First-principles data

CaMgZn (space group I4mm, #107) was studied in PET-OMat-S (machine-learned potential) (remark: without LO-TO splitting), where its highest Γ-point phonon frequency equals 213 cm^-1.
TaW₄ (space group R3̄m, #166) was studied in EAM (force field) (remark: without LO-TO splitting), where its highest Γ-point phonon frequency equals 204 cm^-1.